We ran DFT (r2SCAN) on a N-vacancy complex (V_Si–N_Si) in c-Si (defect charge 0, Cs point symmetry) and found that its mean distance from N to 3 Si neighbours (for the defect's N, 64-site cell, one k-point) is 1.841 Å and its net spin moment is 1 μB.